Simulation summary

According to HSE06+D3, InScSe$_2$ (space group #166) has a volume of 24.1 Å³/atom.
According to r²SCAN, AlZnLiAs$_2$ (space group #115) has a formation energy of -0.57 eV/atom.
At the r²SCAN level, the D022 Ga$_3$Hf (100) surface shows a work function of 4.27 eV.
At the BEEF-vdW level, Ca2Pd12AgTl (space group Cmme) shows a volume of 17.6 Å³/atom.
At the r²SCAN level, Pt$_5$Ni$_{21}$Ta$_5$Te$_{10}$ (space group #79) shows a bulk modulus of 70 GPa.
According to HSE06, AlTe (space group P63/mmc) has a volume of 33.9 Å³/atom.
At the HSE06 level, Ca$_7$Sb$_8$O$_{27}$ (space group #160) shows a density of 5.08 g/cm³ and an energy above competing phases of 92 meV/atom.
At the r²SCAN level, the Nb$_7$Cu$_3$O$_{19}$ (10-13) surface (space group #176) (remark: may be polar) shows a surface energy of 1.13 J/m2.
At the r²SCAN+rVV10 level, PbCa$_2$F$_6$ (space group #139) shows a net magnetic moment of 0.00 μB/atom.
At the r²SCAN+rVV10 level, RbTcO3 (space group Pm-3m) shows a bulk modulus of 199 GPa.
According to RPBE, the Au$_3$CuPd (112) surface (space group #8) (slab: large) has an adsorption energy of H by RPBE of -0.08 eV, an adsorption energy of O by RPBE of 1.87 eV and an adsorption energy of H less that of O by RPBE of -1.95 eV.
At the r²SCAN+U level, UCu$_{16}$Gd$_7$O$_{32}$ (space group #3) shows a density of 7.62 g/cm³ and an energy above competing phases of 34 meV/atom.